Simulation summary

Task: estimate the GAM result for Ca2Ag (10-10) (space group P-62m, no. 189) (14.1 Å slab) (remark: doubtful).
Answer: DOS within ~0.2 eV of E_F 0.858 states/eV per atom

Task: estimate the PBEsol result for UHg2 (10-11) (space group P6/mmm, no. 191) (9.8 Å slab).
Answer: theoretical VBM–CBM gap 0.00 eV

Q: What does SevenNet-l3i5 (machine-learned potential) give for a Hf dopant on a Sc site (site 1 of 4) in Sc9ZrIn2 (space group P4/mmm, no. 123) (1-in-18 replacement)?
A: The energy of substitution is 0.02 eV.

Q: What does HSE06 give for BaCa3Sb2O (space group I4mm, no. 107)?
A: The C44 is 22.58 GPa, the Poisson's ratio (Voigt–Reuss–Hill average) is 0.224, the speed of sound (longitudinal, polycrystalline) is 4.126 km s⁻¹, the shear sound speed (polycrystalline) is 2.461 km s⁻¹ and the elastic Debye temperature θ_D is 265.4 K.